DFT results

[r2SCAN] Hf3Ta4C7 [No. 12]: electronic density of states near the Fermi level (within about 0.4 eV) = 0.226 states/eV per atom
[PBEsol] BaO, (10-10) film, ca. 8 Å thick, outermost barium exchanged for lead: calculated direct band gap = 1.620 eV
[HSE06] CuAuAg7 [P312]: calculated energy gap = 0.0 eV
[PBEsol] Cu4AuSn [No. 5]: reflectance (589 nm) = 69.92 %, n(589 nm) = 1.666, extinction coefficient k at 589 nm = 3.879, n(193 nm) = 1.339, extinction coefficient k at 193 nm = 1.885
[revTPSS] Ta3Mo5 [No. 107], neutral Ta vacancy (next to 8 Mo and 6 Ta), 32-atom simulation cell: electronic density of states near the Fermi level (within about 0.4 eV) = 0.642 states/eV per atom
[mBEEF] RbTmO2 [No. 166], (11-20) slab, 3.4 Å thick film: electron affinity (EA) = 2.6 eV
[HSE12s] Mo2Al [No. 164], (10-11) slab, 4.4 Å thick film: electronic density of states near the Fermi level (within about 0.2 eV) = 0.708 states/eV per atom
[r2SCAN] delafossite LaCuO2, Li substituting for Cu, 1 out of 8: ΔE_sub = -1.8 eV
[r2SCAN] Sr3Mg2Au4Ga2 [No. 164], neutral Sr vacancy (next to 6 Au, 3 Ga and 3 Mg), 44-atom simulation cell: electronic density of states near the Fermi level (within about 0.4 eV) = 0.473 states/eV per atom
[PBEsol] PrMn2Ge2 [No. 139], (1 0 0) slab, 3.9 Å thick film (remark: doubtful): electronic density of states near the Fermi level (within about 0.2 eV) = 1.940 states/eV per atom, DOS spin polarization near EF = 61.32 %
[PBEsol] ScBi3S6 [No. 148]: VRH shear modulus G = 15.04 GPa, VRH-averaged elastic modulus E = 41.58 GPa, elastic stiffness constant C11 = 78.92 GPa, elastic stiffness constant C12 = 39.79 GPa
[SCAN] Nb3Al2C [No. 213], As substituting for Al, 1 out of 8 (remark: doubtful: it includes the strain energy of another functional's geometry): ΔE_sub = 0.7 eV